According to r2SCAN meta-GGA, ordered Ga0.25Al0.75 in Pmmm has a plasma frequency of 11.95 eV, a vF,rms of 15.2 ×10⁵ m/s, a ρλ of 5.48 ×10⁻¹⁶ Ω m², a ħω_p,min of 11.59 eV, a largest principal value of ωp of 12.13 eV and a ρ × λ (best axis) of 5.31 ×10⁻¹⁶ Ω m².